Computed values

Formula, Space group, System, Theory, Remark, Result
cubic silicon carbide, No. 216, "Zr replacing Si at the coherent twin interface with (111) twin plane, rotational twin, defect charge q = 0", r2SCAN meta-GGA, not checked against measurements, "E_seg at the site nearest the fault plane, negative for binding 0.028 eV; E_seg at the most stable site near the fault, negative for binding -0.204 eV; change in fault energy per 1% of sites, estimated for a dilute random solid solution -2.2 mJ/m²"
single cobalt solute atom on a substitutional site 2.1 Å below the (0001) surface of ruthenium, -, -, BEEF-vdW on rescaled rev-vdW-DF2 geometries, "the same calculation in rev-vdW-DF2 missed its lab check on pure metals; its moment differs between functionals, so its structure may too; reference state: a lower magnetic state may have been missed", energy of segregation from the corresponding site 4.2 Å deep to this site (negative if favorable) 0.03 eV